First-principles data

At the MACE-MPA-0+D3(BJ) (machine-learned potential) level, substitutional phosphorus on the sulfur site (site 1 of 2) in In2SeS (space group R3m) (sublattice concentration 1/8) shows a substitution energy of 1.59 eV.
According to DFT-LDA, Al3In2P2As3 (space group R3m) has a lattice constant a of 4.036 Å, a lattice constant c of 49.52 Å, a density of 4.260 g/cm³, a mean distance to the nearest neighbour of 2.439 Å and a shortest distance between two atoms of 2.358 Å.
At the GGA-PBEsol level, the (100) surface of Fe3Co (space group Pmma) (4.0 Å film) shows a mean distance to the nearest neighbour of 2.349 Å, a distance between the film's outermost nuclei of 2.015 Å and a shortest distance between two atoms of 2.327 Å.
At the mBJ level, substitutional vanadium on the silicon site (next to 2 Si and 2 Sn) in Si2GeSn (space group Pmm2) (biaxial ε∥ = -2.4% on (001) ≡ {001}_tet, doping level 1/16) shows a computed widest gap near the Fermi level of 0.243 eV and a computed gap between filled and empty levels of 0.243 eV.
At the PBE+D3(BJ) level, MoW3Se8 (space group P-6m2) shows a lattice constant a of 3.279 Å and a lattice constant c of 25.55 Å.
At the GGA-PBE level, substitutional niobium on the molybdenum site in MoSnS4 (space group P-6m2) (sublattice concentration 1/4) (remark: doubtful: it includes the strain energy of another functional's geometry) shows a substitution energy of -1.19 eV.
At the GGA-PBE level, the (11-20) AgCo surface (space group P-6m2) (film thickness 8.1 Å) shows a surface energy of 0.88 J/m2.
According to GGA-PBEsol, C substituting for P in Ga3PAs2 (space group P3m1) (1 in 4) has a substitution energy of 2.76 eV.
At the TPSS level, Sc9B3In2Sn (space group P-3m1) (remark: doubtful) shows a density of states within about 0.4 eV of the Fermi level of 0.633 states/eV per atom.
According to PBE+D2, an isolated sheet of GaInS2 (space group P3m1) (number of layers: 1) (remark: doubtful: it includes the strain energy of another functional's geometry) has an energy of formation of -0.47 eV/atom.
At the GGA-PBE level, the (010) CaF2 surface (space group Pnma) (film thickness 3.6 Å) shows a mean distance to the nearest neighbour of 2.255 Å, a distance between the film's outermost nuclei of 2.030 Å and a shortest distance between two atoms of 2.255 Å.
At the LDA (VWN) level, ReMoS4 (space group Pmmn) shows a computed band gap of 0.00 eV.